First-principles data

According to r2SCAN meta-GGA, an interface-adjacent O vacancy for o-Hf0.5Zr0.5O2(100) on a-Al2O3 (4.2 Å into the amorphous Al2O3 from interface 1, at a site bonded to 3 Al) (remark: one site in one model; shallow levels aren't counted; a lower structure may be missing) has a lowest-formation-energy charge state at the VBM of orthorhombic Hf0.5Zr0.5O2 of 2 e and a q_stable at EF = E_CBM of orthorhombic Hf0.5Zr0.5O2 of 0.00 e.

According to r2SCAN meta-GGA, a free-standing wire, 0.79 nm across and running along [0001], of titanium (Ti) [P63/mmc, no. 194] (13 atoms per repeat) (remark: this method missed its lab check on elements' work functions; partly reconstructed from the ideal cut; magnetic here, unlike the bulk, perhaps spuriously) has an electron work function of 3.36 eV.

At the LAK on r2SCAN geometries level, an O atom (bonded to 3 In and 1 Zn; 3.00 Å from the defect) at an O vacancy holding one H (charge -1; as H on metal; the missing O was bonded to 3 In and 1 Zn; nearest metals In at 1.9 Å, In at 2.1 Å, In at 2.6 Å, Zn at 2.7 Å and In at 2.9 Å) in amorphous indium-zinc oxide (2:1 In:Zn) (remark: such values missed their lab check; a learned potential made the glass; it may ionize in a larger cell; metals trap two of the electrons, and in HSE06 such forms are almost never as stable as charge +1) shows a C_Q(¹⁷O) of 1.04 MHz.

At the r2SCAN+rVV10 level, the band of the symmetric C-H stretch of CH3 bonded to Al (one mode per cell) at the reacting site after the step O-SiMe3* + AlMe2(OiPr) → O-AlMe(OiPr)* + SiMe4 (earlier: SiMe3(NMe2) binds at O-H and loses NMe2 as HNMe2) on (101) surface of α-cristobalite SiO2 with 4.9 Q³ silanols/nm² (1.6 nm² cell) (remark: not checked against measurements; the product may have lower forms) shows an IR intensity per cell from the dynamic dipole normal to the surface of 2.2 km/mol.

At the HSE06 on r2SCAN+rVV10 geometries level, polar Pca2₁ ZrO2 with cation-site fractions of 6.25% Sc and 6.25% V (stress-free, one quasi-random Zr28Sc2V2O64 cell, uniform polarization reversal with the polar and spacer layers swapping roles) (remark: not checked against measurements) shows a switching barrier Eb of 14.5 meV per formula unit.

At the rev-vdW-DF2 level, hydrogen loss from adsorbed CH3CH2OH (CH3CH2OH* → CH2CH2OH* + H*) on the Ir(111) slab carrying 1.9 preadsorbed C5H4Me groups per nm² (1.61 nm² cell) shows a length of the breaking C-H bond in the transition state of 1.44 Å, a TS imaginary mode frequency with a frozen slab (absolute value) of 803 cm-1, a net Bader charge of the adsorbate at the transition state of 0.02 e and a ZPE correction to Ea,fwd of -0.13 eV.

At the rev-vdW-DF2 level, the MoO2Cl2 adsorption complex on clean Ru(10-10) (coverage 1.09 per nm², intact) (remark: the same calculation in r2SCAN+rVV10 missed its lab check; at best metastable, as a reacted form is lower in r2SCAN+rVV10) shows a binding energy to the surface (negative if bound) of -4.43 eV.

According to r2SCAN ΔSCF on r2SCAN+rVV10 geometries, a surface Zn atom (bonded to 3 O, and to Zn of the adsorbate; 1.4 Å below the adsorbate-free surface's top heavy atom) beside intact adsorbed ZnEt2 on ZnO(0001) (wurtzite, hydroxylated, 5.6 bridging OH/nm²) (coverage 0.92 per nm²) (remark: its lab check passed, but had no case like this; the slab has an unscreened polarization field; the slab's own field lowers the top's lines by roughly 0.2 eV against the substrate's; its calibration, in a metal, may not carry over; at best metastable, as a reacted form is lower; a bond of the surface opens) has a Zn 2p3/2 BE (vs. E_vac of the adsorbate-free surface, one-point calibration to experiment) of 1024.63 eV.

According to HSE06 ΔSCF on r2SCAN+rVV10 geometries, a Cl atom (bonded to Sn; one of 2 alike) of intact adsorbed SnCl4 on clean α-Al2O3(0001) (coverage 0.73 per nm²) (remark: not checked against measurements; partly dissociated, with a bond stretched by over 18%; at best metastable, as a reacted form is lower) has an EB(Cl 2p3/2) − EB(Cl 2p3/2, Cl bonded to Sn in SnCl4 gas) of -3.20 eV.

At the HSE06 hybrid DFT level, a B-on-Mg substitution adjacent to a Ga-on-Mg substitution (B_Mg–Ga_Mg) in periclase (magnesium monoxide) (charge +1, spin 1/2, about Cs symmetry, nucleus: O with 6 Mg at 2.09 to 2.12 Å, 2.99 Å from the atom with the most spin) (remark: this charge is never the stable one) shows an a_iso(¹⁷O) of -7.59 MHz, an anisotropic part b of the ¹⁷O hyperfine interaction (A∥ = a_iso + 2b) of -0.36 MHz, an e²qQ/h for ¹⁷O of 0.45 MHz, an asymmetry parameter η of 0.07, a spin density integrated over the atom's Voronoi cell of 0.002 electrons and a spin-up minus spin-down s occupation in the atom's PAW sphere of 0.001 electrons.

At the r2SCAN meta-GGA level, an In atom (with a share of the trapped electrons; neighbours O at 2.12, 2.15, 2.18 and 2.29 Å; nearest metal Ga at 2.66 Å; 1.68 Å from the defect) at an O vacancy with one H 3.4 Å away (charge -1; as H on metal; the missing O was bonded to 3 In and 1 Zn; the metals nearest to the vacant site are Ga at 1.6 Å, In at 1.7 Å, In at 2.4 Å, Zn at 3.0 Å and In at 3.6 Å) in a-In–Ga–Zn–O with cation ratio In:Ga:Zn = 2:1:1 (remark: a learned potential made the glass; metals trap two of the electrons, and in HSE06 such forms are almost never as stable as charge +1) shows a ns(defect) − ns(no defect) within the same atom's sphere of 0.10.

At the LAK on r2SCAN geometries level, a Zn atom (neighbours O at 2.05, 2.06, 2.07, 2.08 and 2.17 Å; nearest metal Ga at 2.82 Å; 3.05 Å from the defect) at an O vacancy with one H 3.6 Å away (charge 0; as H on metal; the missing O was bonded to 1 In, 2 Ga and 1 Zn; the metals nearest to the vacant site are Ga at 1.8 Å, Zn at 2.7 Å, Ga at 3.0 Å, Ga at 3.4 Å and Ga at 3.7 Å) in amorphous InGaZnO4 of low density (4.75 g/cm³) (remark: not checked against measurements; a learned potential made the glass; the isotropic part lacks core polarization; this form is never the stable one in HSE06) shows an A_iso(⁶⁷Zn) of 8.5 MHz, a zinc-67 principal hyperfine parameter A of smallest magnitude of 7.8 MHz, an intermediate-magnitude ⁶⁷Zn A-tensor principal component of 8.3 MHz and a zinc-67 principal hyperfine parameter A of largest magnitude of 9.5 MHz.

At the r2SCAN ΔSCF on r2SCAN+rVV10 geometries level, an O atom (in C11H10Co2O5; bonded to C) of the adsorbed product of the step CCTBA → CO* + C11H10Co2O5* (CCTBA dissociates at its Co-C bond) on pristine molybdenum (110) substrate (coverage 0.89 per nm²) (remark: not checked against measurements; the product may have lower forms; a charge-transfer final state, so the main line may lie higher) shows a ΔEB(O 1s) + Φ(adsorbate-free surface), relative to gaseous Co2(CO)6(HC≡CtBu), O bonded to C of -2.16 eV and a final-state (screening) part of the O 1s shift (relative to O bonded to C in gaseous CCTBA, after adding the adsorbate-free surface's work function) of -2.05 eV.

At the PBEsol ΔSCF on r2SCAN+rVV10 geometries level, a C atom (in C6H4N3; bonded to H and 2 C; one of 4 alike) of reacted benzotriazole (split into C6H4N3 (on Hf) and H (on O)) on bare monoclinic HfO2(-111) (coverage 0.76 per nm²) (remark: its lab check passed, but had no case like this; other products may be lower) shows a C 1s BE (vs. E_vac of the adsorbate-free surface, one-point calibration to experiment) of 289.81 eV.

According to LDA on r2SCAN+rVV10 geometries, a free-standing (011) slab of antipolar orthorhombic (Pbca) Hf0.5Zr0.5O2 with 8 cation layers (indexed on a 10.0 × 5.2 × 5.1 Å cell, Hf and Zr in alternate planes, with 3 H2O taken up on each face per 73 Å² cell) (remark: not checked against measurements; sensitive to the arrangement of H) has an absolute value of the vacuum-level discontinuity across the film of 0.10 eV.

According to r2SCAN+rVV10 on rev-vdW-DF2 geometries, an ordered monolayer of the amine C6H7N (R-NH2 → RNH2*, R = phenyl) on (-111) face of bare monoclinic ZrO2 (2.25 molecules per nm², 1 per cell) (remark: not checked against measurements) has a SAM formation energy per molecule vs the unfunctionalized surface and gas-phase precursor (negative if exothermic) of -1.67 eV.

At the r2SCAN meta-GGA level, an In atom (bonded to 6 O; 3.94 Å from the defect) at interstitial H (charge -1; as H on metal; nearest metals Zn at 1.7 Å, Zn at 1.8 Å, Zn at 1.9 Å, Ga at 3.5 Å and In at 3.5 Å) in a-In–Ga–Zn–O with cation ratio In:Ga:Zn = 2:1:3 (remark: not checked against measurements; a learned potential made the glass; usually not the lowest form at this charge; includes a lasting rearrangement of the glass; without the cell's charged background, about 0.2 eV higher per unit of positive charge; with the core hole its sign may differ) shows an initial-state indium 1s core-electron binding energy minus its mean value in the film without defects of -0.09 eV and an initial-state contribution to the In 1s binding energy shift, referenced to the same atom with no defect present of 0.10 eV.

According to PBE0-D3(BJ)/SMD//B3LYP-D4 with no outer waters, the aqueous conversion of [Zr(C5H8NO4)(OH)3(H2O)] (distorted octahedral, singlet, ligand bound by 2 carboxyl O, protonated at amine N) to [Zr(C5H7NO4)(OH)2(H2O)2] (pentagonal bipyramidal, singlet, ligand bound by 1 amine N and 2 carboxyl O) (balanced by liquid water; ligand, in any protonation state: L-glutamate) (remark: not checked against measurements) has a Gibbs energy change under standard-state conditions at 25 °C of 10.1 kJ mol⁻¹.

At the rev-vdW-DF2 level, the band of the rock of CH2 bonded to C and Zn (one mode per cell) at the reacting site after the step ZnEt2 → ZnEt* + Et* on pristine Rh(111) slab (1.0 nm² cell) (remark: not checked against measurements; the product may have lower forms) shows an IR intensity per cell from the dynamic dipole normal to the surface of 0.3 km/mol.

At the r2SCAN meta-GGA level, substitutional Si on the Ga site at the As core of the vacancy Frank partial in gallium monoarsenide (GaAs) [F-43m, no. 216] (Burgers vector 1/3⟨111⟩, line along ⟨110⟩, fault plane (111), lowest core structure found, one defect per 16.0 Å of line) shows a nearest-neighbor distance of Si at the dislocation core, charge state +1 of 2.35 Å, a Löwdin Q(Si), core site, charge state +1 of 0.36 e, a separation between the most favourable binding site and the centre of the dislocation core in charge state +1 of 3.6 Å and an excess Voronoi volume, in the undecorated dislocation core, of the lowest-energy site for defect charge +1 of -5.8 %.

At the PW6B95-D3(BJ)//ωB97X-D3(BJ) level, the product complex of the gas-phase protolysis MoHCp(CO)3 + N2H4 → MoH(NH2NH)(CO)3 + CpH (singlet) (remark: not checked against measurements) shows a H − H(separated reactants) at 298 K of 106.8 kJ mol⁻¹.

At the r2SCAN meta-GGA level, H interstitial near the amorphous Y2O3/amorphous SiO2 interface (3.9 Å into the amorphous SiO2 from interface 1, bonded to 1 O at charge +1, bonded to 1 Si at charge -1) (remark: one site in one model; its depth differs with its charge; the same calculation in HSE06 missed its lab check) shows an effective electron correlation energy, U_eff, of the defect in charge state 0 of -1.51 eV.

At the DD-PBE0 level, the O-site Cl dopant in amorphous InGaZnO (In/Ga/Zn = 2/3/1) (at an O site originally bonded to Ga at 1.94 Å, Ga at 2.06 Å, In at 2.23 Å, In at 2.37 Å) (remark: a learned potential made the glass; not checked against measurements; one site in one model) shows a Fermi level, counted upwards from the conduction band minimum, at which the ion takes two electrons and parts into a neutral O vacancy and a distant ion (charge +1) of 0.41 eV.

At the r2SCAN meta-GGA level, an In atom (neighbours O at 2.03, 2.06, 2.12, 2.23 and 2.40 Å; nearest metal In at 3.27 Å; 2.74 Å from the defect) at interstitial H (charge +1; as a hydroxyl; nearest metals In at 2.5 Å, In at 2.6 Å, In at 2.7 Å, In at 2.8 Å and In at 3.2 Å) in amorphous indium-zinc oxide (5:1 In:Zn) (remark: such values missed their lab check, which had only other elements; a learned potential made the glass) shows a ¹¹⁵In nuclear quadrupole coupling constant (C_Q) of -325 MHz and an electric field gradient asymmetry parameter of 0.47.